{"formula": "Ag₂GeTe₃", "sg": "Cmc2₁", "case": "(010) face", "xc": "r2SCAN+rVV10", "specific surface energy [J/m^2]": 0.29}
{"formula": "ScNbNi2Sn2", "sg": "R3m", "case": "(01-12) surface, no spin", "xc": "r²SCAN", "specific surface energy [J/m^2]": 1.81}
{"formula": "strontium lanthanum silver fluoride Sr₂LaAgF₈", "sg": "I4/mmm", "case": "(112) face", "xc": "r²SCAN", "specific surface energy [J/m^2]": 0.44}
{"formula": "gallium aluminum antimonide GaAl₄Sb₅", "sg": "I4̄", "case": "(312) face", "xc": "r²SCAN", "specific surface energy [J/m^2]": 0.64}
{"formula": "orthorhombic perovskite gadolinium orthogallate", "case": "(100) face", "xc": "r²SCAN", "specific surface energy [J/m^2]": 1.38}
{"formula": "Zr2Ga", "sg": "I4/mcm", "case": "(332) surface", "xc": "r²SCAN", "specific surface energy [J/m^2]": 1.88}
{"formula": "F₅TeTl", "sg": "Pnma", "case": "(101) face", "xc": "r2SCAN+rVV10", "specific surface energy [J/m^2]": 0.23}
{"formula": "FeIrO4", "sg": "I41md", "case": "(301) surface", "xc": "r²SCAN", "specific surface energy [J/m^2]": 1.44}
{"formula": "zinc beryllium oxide ZnBeO₂", "sg": "Pna2₁", "case": "(010) face", "xc": "r2SCAN+rVV10", "specific surface energy [J/m^2]": 1.51}
{"formula": "magnesium mercury tin phosphide MgHgSn₂P₄", "sg": "I4̄", "case": "(110) face", "xc": "r2SCAN+rVV10", "specific surface energy [J/m^2]": 0.82}
{"formula": "indium molybdenum oxide InMoO₃", "sg": "P1̄", "case": "(112) face", "xc": "r2SCAN+U", "specific surface energy [J/m^2]": 0.92}
{"formula": "ScNi₂In₂ intermetallic", "sg": "P3̄m1", "case": "(112̄0) face, spin polarization neglected", "xc": "r2SCAN+rVV10", "specific surface energy [J/m^2]": 1.51}
{"formula": "Cs2PtF6", "sg": "P-3m1", "case": "(0001) surface", "xc": "r2SCAN+rVV10", "specific surface energy [J/m^2]": 0.21}
{"formula": "strontium zinc iridium oxide Sr₂ZnIrO₆", "sg": "I4/m", "case": "(112) face", "xc": "r²SCAN", "specific surface energy [J/m^2]": 1.14}
{"formula": "La4Cu2O", "sg": "C2/m", "case": "(31-1) surface", "xc": "r2SCAN+rVV10", "specific surface energy [J/m^2]": 1.00}
{"formula": "kotulskite (palladium monotelluride)", "case": "(202̄1) face", "xc": "r2SCAN+rVV10", "specific surface energy [J/m^2]": 0.69}
{"formula": "calcium indium phosphide CaIn₂P₂", "sg": "P6₃/mmc", "case": "(213̄0) face", "xc": "r2SCAN+rVV10", "specific surface energy [J/m^2]": 0.99}
{"formula": "AsIn₃S₆", "sg": "P1̄", "case": "(011̄) face", "xc": "r2SCAN+rVV10", "specific surface energy [J/m^2]": 0.43}
{"formula": "titanium iron silicide TiFe₁₄Si", "sg": "Cmmm", "case": "(021) face", "xc": "r²SCAN", "specific surface energy [J/m^2]": 2.42}
{"formula": "Ti₃Nb₂Mo intermetallic", "sg": "C2/m", "case": "(010) face", "xc": "r²SCAN", "specific surface energy [J/m^2]": 2.15}
{"formula": "calcium lanthanum carbide CaLa₂C", "sg": "P3̄m1", "case": "(101̄0) face", "xc": "r²SCAN", "specific surface energy [J/m^2]": 0.69}
{"formula": "barium tantalum oxide Ba₃Ta₄O₁₂", "sg": "Im3̄m", "case": "(411) face", "xc": "PBEsol", "specific surface energy [J/m^2]": 1.24}
{"formula": "1T-silicon disulfide", "sg": "P3̄m1", "case": "(0001) face", "xc": "r²SCAN", "specific surface energy [J/m^2]": 0.03}
{"formula": "silver zinc manganese selenide AgZnMn₄Se₈", "sg": "F4̄3m", "case": "(100) face", "xc": "r²SCAN", "specific surface energy [J/m^2]": 0.42}
{"formula": "CaZn2Sb2", "sg": "P-3m1", "case": "(10-12) surface", "xc": "r²SCAN", "specific surface energy [J/m^2]": 0.48}
{"formula": "Ca2Pd3Al", "sg": "R-3m", "case": "(0001) surface", "xc": "r²SCAN", "specific surface energy [J/m^2]": 1.19}
{"formula": "titanium molybdenum telluride Ti₄MoTe₄", "sg": "I4/m", "case": "(130) face", "xc": "PBEsol", "specific surface energy [J/m^2]": 0.61}
{"formula": "Ag2HgSiTe2Se2", "sg": "C2", "case": "(110) surface", "xc": "r²SCAN", "specific surface energy [J/m^2]": 0.18}
{"formula": "Aurivillius-phase SrBi2Ta2O9", "sg": "Cmc21", "case": "(011) surface", "xc": "r²SCAN", "specific surface energy [J/m^2]": 1.09}
{"formula": "Mg2C3", "sg": "Pnnm", "case": "(011) surface", "xc": "r²SCAN", "specific surface energy [J/m^2]": 0.89}
{"formula": "lithium calcium germanate (Li₂CaGeO₄)", "sg": "I4̄2m", "case": "(001) face", "xc": "r²SCAN", "specific surface energy [J/m^2]": 0.94}
{"formula": "potassium tantalum selenide KTa₂Se₄", "sg": "Pm", "case": "(001) face", "xc": "r2SCAN+rVV10", "specific surface energy [J/m^2]": 0.35}